C15 NbCo2 by r2SCAN => magnetic moment 1.11 μ_B/atom
EuAuGa [Pnma] by r2SCAN => mass density 10.37 g cm⁻³, formation energy ΔEcp relative to the most competing phases 21 meV/atom, E_coh 3.59 eV/atom, electronic density of states at the Fermi level N(EF) 0.70 per eV per atom
Cs2TeS4 [C2/m] by r²SCAN+rVV10 => G 11 GPa, elastic modulus (E) 27 GPa
Bi3Te4 [R-3m] by r²SCAN+rVV10 => magnetic moment 0.00 μ_B/atom